First-principles data

Calculations on the (001) ScZr2P surface in Cmcm (12.5 Å slab) with HSE06 hybrid DFT (remark: doubtful: it includes the strain energy of another functional's geometry) yield a surface energy γ of 2.2 J/m^2.
With optB88-vdW, we obtain for the (11-20) Mg2InN surface in R-3m (4.8 Å slab) (remark: doubtful: it includes the strain energy of another functional's geometry) a surface energy γ of 1.3 J/m^2.
Calculations on the (11-20) Au2InSn surface in R3m (7.9 Å slab) with DFT-LDA (remark: doubtful: it includes the strain energy of another functional's geometry) yield a surface energy γ of 0.7 J/m^2.
With SevenNet-0 (machine-learned potential), we obtain for the (001) surface of Ta3Zn2N in P4132 (5.2 Å film) a surface energy γ of 2.2 J/m^2.